Calculated properties

| crystal | case | theory | remark | electron affinity [eV] |
|---|---|---|---|---|
| tungsten molybdenum selenide (WMoSe4) | 2D form | DFT-PBEsol | - | 3.70 |
| Sb2SeTe2 | 2D form, in-plane strain: +1%, biaxial | DFT-PBE | - | 4.55 |
| bismuth sulfide bromide | 2D form, in-plane strain: +0.75%, biaxial | DFT-PBE | - | 5.04 |
| BiSbSe3 | 2D form | HSE06@PBE | doubtful | 4.72 |
| Bi2SeTe2 | 2D form | RPBE | - | 4.47 |
| Hf2Se3S | 2D form, uniaxial strain of +1.6% parallel to the shortest primitive vector, no Poisson relaxation | revTPSS | - | 5.05 |
| boron phosphide | 2D form | PBE+D3(BJ) | - | 4.42 |
| TiPt2S2Se4 | sheet, +2% uniaxial strain along a shortest lattice vector, other dimensions held | DFT-r2SCAN | doubtful | 5.00 |
| WSSe | 2D form, in-plane strain: -1%, biaxial | DFT-PBE | doubtful | 3.25 |
| Sn2SSe | 2D form, uniaxial ΔL/L0 = +1.6% along the in-plane direction orthogonal to a shortest lattice vector | LAK | - | 3.08 |
| bismuth trichloride | 2D form, in-plane strain: -2.4%, biaxial | DFT-PBE | - | 3.84 |
| WMo3SSe7 | sheet, +2% biaxial strain in its plane | PBE+SOC | doubtful | 4.29 |
| indium gallium telluride (InGaTe2) | 2D form | DFT-PBEsol | doubtful | 4.04 |
| W2Se3Te | sheet | RPBE | doubtful | 3.20 |
| Bi2SbAsSe3Te3 | sheet, +2% biaxial strain in its plane | DFT-PBE | doubtful | 4.96 |
| BiInSeTe2 | 2D form | DFT-PBE | - | 4.90 |
| InTe | sheet | DFT-PBE | - | 4.02 |
| AgCrP2Se6 | sheet, +3.6% uniaxial strain in its plane, at right angles to a shortest lattice vector, other dimensions held | DFT-PBEsol | - | 4.61 |
| GST124 | 2D form, in-plane strain: +3%, biaxial | HSE06@PBE | doubtful | 5.02 |
| MoSe2 | sheet, +2% biaxial strain in its plane | HSE06@PBE | - | 3.85 |
| calcium zinc chloride (Ca2ZnCl6) | 2D form | PBE+D3(BJ) | - | 3.22 |
| magnesium tetrahydroaluminate | 2D form | DFT-HSE06 | - | 2.69 |
| BiSb3Se4Te2 | sheet | DFT-PBEsol | - | 4.88 |
| cadmium zinc chloride (CdZnCl4) | 2D form, in-plane strain: +2.4%, biaxial | DFT (LDA) | - | 4.12 |
| gallium(II) telluride | 2D form, at the lattice parameters of GaSe | DFT-PBEsol | - | 3.66 |
| Ga2SeS | 2D form, in-plane strain: +1%, biaxial | DFT-r2SCAN | - | 3.94 |
| Ga4TeSe2S | 2D form | HSE06@PBE | doubtful | 3.49 |
| ZrS2 | sheet, +0.75% uniaxial strain along a shortest lattice vector | DFT (LDA) | - | 5.58 |
| arsenic | 2D form, uniaxial ΔL/L0 = +3% along the in-plane direction orthogonal to a shortest lattice vector | DFT (LDA) | - | 4.11 |
| zinc tin bromide (ZnSnBr6) | 2D form | HSE06@PBE | - | 4.71 |
| tungsten molybdenum sulfide (WMoS4) | 2D form, +3.2% uniaxial strain along the shortest lattice vector | r²SCAN+rVV10 | - | 4.43 |
| GeBi2Te4 | 2D form, +1% uniaxial strain along the shortest lattice vector | DFT-PBEsol | - | 4.28 |